Calculated properties

Within rev-vdW-DF2, cyclo[CH(SiI₃)CHCHCHCH]* on Co/Si-terminated CoSi₂(110) is found to have a shortest bond from adsorbate I to surface Co of 2.68 Å, a shortest bond from adsorbate C to surface Si of 1.98 Å, a shortest bond from adsorbate C to surface Co of 2.12 Å, a longest I-Si bond length within the adsorbate of 2.54 Å, a Si-C bond length within the adsorbate of 1.92 Å and a longest C-C bond length within the adsorbate of 1.55 Å.